Formula	Space group	Method	θ_D from the mean sound velocity [K]
KNaZnTe2	I-4m2, #119	vdW-DF3-opt1	150.2
CsAgCdO2	C2/m	CAM-B3LYP	156.2
AlNbO4	I-4m2	DFT (PBEsol)	573.9
Ba2Ca2As2O	I4/mmm, #139	hybrid DFT (HSE06)	299.1
NaAgHgGeSSe3	P1, #1	DFT (PBEsol)	158.9
Mg2AlNbO6	R3, #146	DFT (r2SCAN)	758.9
InB3P3Sb	P3m1, #156	hybrid DFT (HSE06)	502.1
YTiP2	R-3m	DFT (PBEsol)	498.9
RuAsP	Pmn21	DFT (PBEsol)	551.7
Be3Cd3Se2Te4	P3m1, #156	DFT (PBEsol)	203.0
Mn2Fe	C2/c, #15	DFT (PBEsol)	670.7
LaTeF	P4/nmm, #129	PET-MAD-S 1.6 (machine-learned potential)	244.7
MgCuGaSe3	Cm, #8	DFT (PBEsol)	251.0
defect chalcopyrite MgGa2Se4	-	DFT (PBEsol)	232.2
ordered AgI0.75Cl0.25	Pm-3m, #221	PET-OMAD-S (machine-learned potential)	148.2
ordered MgBe2S1.5Se1.5	P3m1, #156	DFT (PBEsol)	397.9
Pt2Ge	I4/mmm, #139	DFT (PBEsol)	247.9
Au2CuAl	P4/mmm, #123	DFT (PBEsol)	204.1
SrB2ZrS3O3	P1, #1	DFT (PBEsol)	376.0
Sr4PbS5	I4/m, #87	DFT (PBEsol)	299.1
BaPtAs2O8	C2/m, #12	DFT (PBEsol)	308.5
ordered In0.2Ga0.8P	Imm2, #44	PET-OMat-S (machine-learned potential)	381.8
VRh	P2/m	DFT (PBEsol)	467.1
CGe3Si8	P3m1, #156	DFT (PBEsol)	511.0